DFT results

* GaCd2LiSe3S [Cm, No. 8], Cm order with 67% unlike pairs: PET-OMat-S+D3(BJ) (machine-learned potential) volume per atom 24.8 A^3/atom
* FeLaMg2Ba [P4/mmm, No. 123], -2% biaxial strain in the (001) plane: r2SCAN volume per atom 27.5 A^3/atom
* B4P3Bi [I-42m, No. 121]: optB88-vdW volume per atom 13.9 A^3/atom
* PtMo3S7Te [Pm, No. 6]: r2SCAN+D3(BJ) volume per atom 19.8 A^3/atom
* Cd3S2Te [Cm, No. 8], Imm2 order: MACE-MPA-0+D3(BJ) (machine-learned potential) volume per atom 28.1 A^3/atom
* SnNi3Pt4 [I4/mmm, No. 139], spins ferromagnetic: r2SCAN (remark: doubtful) volume per atom 14.2 A^3/atom
* Ge3Sn2Se2Te3 [C2/m, No. 12]: r2SCAN volume per atom 27.2 A^3/atom
* TaIrCo4 [F-43m]: r2SCAN (remark: doubtful) volume per atom 12.3 A^3/atom
* Co12Mo2WTa [P-6m2, No. 187]: PET-OMat-S (machine-learned potential) volume per atom 11.6 A^3/atom
* PtCo3Al4 [P4/mmm]: r2SCAN volume per atom 12.0 A^3/atom
* RhCo2Pt2 [C2/m]: PBEsol volume per atom 13.1 A^3/atom
* RhOsLa2Si4 [Amm2, No. 38]: PBEsol volume per atom 18.7 A^3/atom
* SnNiAuAg [P3m1, No. 156]: PET-OMat-S (machine-learned potential) volume per atom 18.2 A^3/atom
* Sr4CuAuSb2 [P4/mmm]: HSE06 volume per atom 30.7 A^3/atom
* CdPbSe2 [P4/mmm, No. 123]: MACE-MPA-0 (machine-learned potential) volume per atom 24.6 A^3/atom
* Mn3Ag11 [C2/m]: PBEsol volume per atom 16.1 A^3/atom